First-principles data

amorphous Ti68Nb32 oxide
functional: r2SCAN+rVV10
remark: a learned potential made the glass
mass density (ρ): 4.122 g cm⁻³
modulus of elasticity: 104.683 GPa
average coordination number of the cations: 5.638
average bond length: 1.944 angstrom
per-atom formation energy: -3.126 eV atom⁻¹